| crystal | system | method | remark | result |
|---|---|---|---|---|
| an isolated pair of neutral Sr and Zr atoms | lowest electronic state found, spin-unrestricted | scalar-relativistic r2SCAN | - | net unpaired electron count at an internuclear distance of 2.2 Å 4 |
| free pair of neutral vanadium and arsenic atoms | lowest state identified, spin-unrestricted SCF | scalar-relativistic r2SCAN | - | net unpaired electron count at an internuclear distance of 1.2 Å 4; net unpaired electron count at an internuclear distance of 1.3 Å 4; net unpaired electron count at an internuclear distance of 1.4 Å 4; net unpaired electron count at an internuclear distance of 1.5 Å 4; net unpaired electron count at an internuclear distance of 1.6 Å 2; net unpaired electron count at an internuclear distance of 1.8 Å 2 |
| free pair of neutral iodine and mercury atoms | lowest state identified, spin-unrestricted SCF | scalar-relativistic r2SCAN | spin-contaminated, so the true ground state's may differ | net unpaired electron count at an internuclear distance of 0.9 Å 1 |
| free pair of neutral chromium and iron atoms | lowest state identified, spin-unrestricted SCF | scalar-relativistic ωB97M-V | unlike r2SCAN's | net unpaired electron count at an internuclear distance of 0.2 Å 0.00 |
| an isolated pair of neutral As and Cs atoms | lowest electronic state found, spin-unrestricted | scalar-relativistic MP2 | unlike r2SCAN's | net unpaired electron count at an internuclear distance of 0.7 Å 0.00 |
| an isolated pair of neutral O and Ar atoms | lowest electronic state found, spin-unrestricted | scalar-relativistic r2SCAN | - | net unpaired electron count at an internuclear distance of 1.4 Å 0.00; net unpaired electron count at an internuclear distance of 1.5 Å 0.00; net unpaired electron count at an internuclear distance of 1.6 Å 0.00; net unpaired electron count at an internuclear distance of 1.8 Å 0.00; net unpaired electron count at an internuclear distance of 2 Å 2; net unpaired electron count at an internuclear distance of 2.2 Å 2 |
| free pair of neutral helium and boron atoms | lowest state identified, spin-unrestricted SCF | scalar-relativistic Hartree-Fock | unlike r2SCAN's | net unpaired electron count at an internuclear distance of 0.125 Å 3; net unpaired electron count at an internuclear distance of 0.25 Å 3; net unpaired electron count at an internuclear distance of 1 Å 3; net unpaired electron count at an internuclear distance of 1.1 Å 3 |
| an isolated pair of neutral Br and Ta atoms | lowest electronic state found, spin-unrestricted | scalar-relativistic r2SCAN | - | net unpaired electron count at an internuclear distance of 0.35 Å 0.00; net unpaired electron count at an internuclear distance of 0.4 Å 2; net unpaired electron count at an internuclear distance of 0.45 Å 2; net unpaired electron count at an internuclear distance of 0.5 Å 0.00; net unpaired electron count at an internuclear distance of 0.6 Å 0.00; net unpaired electron count at an internuclear distance of 0.7 Å 0.00 |
| neutral Cs atom interacting with a second neutral Cs atom in vacuum | lowest state identified, spin-unrestricted SCF | scalar-relativistic r2SCAN | - | net unpaired electron count at an internuclear distance of 2.4 Å 0.00; net unpaired electron count at an internuclear distance of 2.6 Å 0.00; net unpaired electron count at an internuclear distance of 2.8 Å 0.00; net unpaired electron count at an internuclear distance of 3 Å 0.00; net unpaired electron count at an internuclear distance of 3.25 Å 0.00; net unpaired electron count at an internuclear distance of 3.5 Å 0.00 |
| free pair of neutral oxygen and molybdenum atoms | lowest state identified, spin-unrestricted SCF | scalar-relativistic r2SCAN | - | net unpaired electron count at an internuclear distance of 0.15 Å 2; net unpaired electron count at an internuclear distance of 0.2 Å 0.00; net unpaired electron count at an internuclear distance of 0.25 Å 0.00; net unpaired electron count at an internuclear distance of 0.3 Å 0.00; net unpaired electron count at an internuclear distance of 0.35 Å 0.00; net unpaired electron count at an internuclear distance of 0.4 Å 0.00 |
| free pair of neutral fluorine and scandium atoms | lowest state identified, spin-unrestricted SCF | scalar-relativistic MP2 | unlike r2SCAN's | net unpaired electron count at an internuclear distance of 0.4 Å 0.00; net unpaired electron count at an internuclear distance of 0.9 Å 0.00; net unpaired electron count at an internuclear distance of 1 Å 0.00 |
| free pair of neutral vanadium and tantalum atoms | lowest state identified, spin-unrestricted SCF | scalar-relativistic CCSD(T) | less sure, as one determinant describes the pair poorly; unlike r2SCAN's | net unpaired electron count at an internuclear distance of 1.8 Å 2 |
| free pair of neutral fluorine and vanadium atoms | lowest state identified, spin-unrestricted SCF | scalar-relativistic PBE0 | unlike r2SCAN's | net unpaired electron count at an internuclear distance of 0.5 Å 2; net unpaired electron count at an internuclear distance of 1.3 Å 2 |
| free pair of neutral helium and rubidium atoms | lowest state identified, spin-unrestricted SCF | scalar-relativistic r2SCAN | - | net unpaired electron count at an internuclear distance of 0.7 Å 1; net unpaired electron count at an internuclear distance of 0.8 Å 1; net unpaired electron count at an internuclear distance of 0.9 Å 1; net unpaired electron count at an internuclear distance of 1 Å 1; net unpaired electron count at an internuclear distance of 1.1 Å 1; net unpaired electron count at an internuclear distance of 1.2 Å 1 |
| free pair of neutral tungsten and lead atoms | lowest state identified, spin-unrestricted SCF | scalar-relativistic MP2 | unlike r2SCAN's | net unpaired electron count at an internuclear distance of 1.2 Å 0.00; net unpaired electron count at an internuclear distance of 2.2 Å 2 |
| an isolated pair of neutral Fe and Ba atoms | lowest electronic state found, spin-unrestricted | scalar-relativistic r2SCAN | - | net unpaired electron count at an internuclear distance of 1.5 Å 0.00; net unpaired electron count at an internuclear distance of 1.6 Å 0.00; net unpaired electron count at an internuclear distance of 1.8 Å 2; net unpaired electron count at an internuclear distance of 2 Å 2 |
| an isolated pair of neutral H and Rb atoms | lowest electronic state found, spin-unrestricted | scalar-relativistic r2SCAN | - | net unpaired electron count at an internuclear distance of 1.3 Å 0.00; net unpaired electron count at an internuclear distance of 1.4 Å 0.00; net unpaired electron count at an internuclear distance of 1.5 Å 0.00; net unpaired electron count at an internuclear distance of 1.6 Å 0.00; net unpaired electron count at an internuclear distance of 1.8 Å 0.00; net unpaired electron count at an internuclear distance of 2 Å 0.00 |
| free pair of neutral aluminum and ruthenium atoms | lowest state identified, spin-unrestricted SCF | scalar-relativistic r2SCAN | - | net unpaired electron count at an internuclear distance of 0.2 Å 3; net unpaired electron count at an internuclear distance of 0.25 Å 3; net unpaired electron count at an internuclear distance of 0.3 Å 3; net unpaired electron count at an internuclear distance of 0.35 Å 3; net unpaired electron count at an internuclear distance of 0.4 Å 1; net unpaired electron count at an internuclear distance of 0.45 Å 1 |
| free pair of neutral oxygen and zinc atoms | lowest state identified, spin-unrestricted SCF | scalar-relativistic r2SCAN | - | net unpaired electron count at an internuclear distance of 1.5 Å 0.00; net unpaired electron count at an internuclear distance of 1.6 Å 0.00 |
| free pair of neutral sulfur and bismuth atoms | lowest state identified, spin-unrestricted SCF | scalar-relativistic r2SCAN | - | net unpaired electron count at an internuclear distance of 0.3 Å 1; net unpaired electron count at an internuclear distance of 0.35 Å 1; net unpaired electron count at an internuclear distance of 0.4 Å 1; net unpaired electron count at an internuclear distance of 0.45 Å 1; net unpaired electron count at an internuclear distance of 0.5 Å 3; net unpaired electron count at an internuclear distance of 0.6 Å 3 |
| an isolated pair of neutral La and W atoms | lowest electronic state found, spin-unrestricted | scalar-relativistic MP2 | less sure, as one determinant describes the pair poorly; unlike r2SCAN's | net unpaired electron count at an internuclear distance of 2.2 Å 1 |
| free pair of neutral aluminum and iron atoms | lowest state identified, spin-unrestricted SCF | scalar-relativistic r2SCAN | spin-contaminated, so the true ground state's may differ | net unpaired electron count at an internuclear distance of 1.6 Å 3; net unpaired electron count at an internuclear distance of 1.8 Å 3; net unpaired electron count at an internuclear distance of 2 Å 3; net unpaired electron count at an internuclear distance of 2.2 Å 3 |
| free pair of neutral nitrogen and hafnium atoms | lowest state identified, spin-unrestricted SCF | scalar-relativistic PBE0 | unlike r2SCAN's | net unpaired electron count at an internuclear distance of 0.8 Å 1 |
| free pair of neutral silicon and zirconium atoms | lowest state identified, spin-unrestricted SCF | scalar-relativistic ωB97M-V | unlike r2SCAN's | net unpaired electron count at an internuclear distance of 1.4 Å 0.00; net unpaired electron count at an internuclear distance of 1.5 Å 0.00 |